According to r2SCAN+rVV10, R-3c AlF3(11-20) on monolayer WSe2 (remark: an idealized interface; this method failed its lab check) has an inverse interface capacitance (electronic response only) of 16.7 m²/F and a clamped-ion equivalent oxide thickness change ΔEOT of 5.8 Å.

At the r2SCAN+rVV10 level, the rhombohedral Ga2O3 (01-12)/Nb (100) interface (remark: an idealized interface; this method failed its lab check) shows an inverse interface capacitance (electronic response only) of -1.5 m²/F and a clamped-ion equivalent oxide thickness change ΔEOT of -0.5 Å.